First-principles data

## rhombohedral As2Te2Se in R-3m, rhombohedral
r²SCAN+rVV10 results
band centre from the valence band top (filled shells, Te 5p): -2.76 eV
electrons per atom (filled shells, Se 4p): 4.4
band centre from the valence band top (filled shells, Se 4p): -2.91 eV

## beta-LiUO2(AsO4) in P-1, triclinic
DFT-HSE06 results
computed least direct gap: 4.60 eV
computed band gap with spin-orbit coupling: 4.33 eV
computed least direct gap with spin-orbit coupling: 4.36 eV